Computed values

Compound	Case	Method	Remark	ETS − EIS, with the reactants adsorbed separately as the initial state [eV]
conversion of adsorbed CH2C(CH2)CH2O and adsorbed oxygen into adsorbed CH2C(CH)CH2O and adsorbed OH on Ru(10-15)	-	r²SCAN+rVV10//rev-vdW-DF2	the same calculation in rev-vdW-DF2 missed its lab check	1.69
the reaction Rh(acac)2* + H* → Rh(acac)* + Hacac* on Rh(211)	Hacac: acetylacetone (enol), acac: acetylacetonate	r²SCAN+rVV10//rev-vdW-DF2	the same calculation in rev-vdW-DF2 missed its lab check; only an estimate, as no saddle converged; the slab's lower magnetic state isn't used	1.85
surface reaction between MoCl5* and AlH2* giving MoCl4* and AlH2Cl* on molybdenum (110)	-	RPBE//rev-vdW-DF2	only an estimate, as no saddle converged	0.41
cyclo[CCH2CH2CHCHCH2CH2CH]_ad + O_ad → cyclo[CCH2CH2CCHCH2CH2CH]_ad + OH_ad on the (211) surface of Ir	-	r²SCAN+rVV10//rev-vdW-DF2	the same calculation in rev-vdW-DF2 missed its lab check	1.86
reaction Al(C2H5)3* + ScCp2Cl* → Al(C2H5)3Cl* + ScCp2* on Al/Sc-terminated Al3Sc(111)	-	r²SCAN+rVV10//rev-vdW-DF2	the same calculation in rev-vdW-DF2 missed its lab check	0.87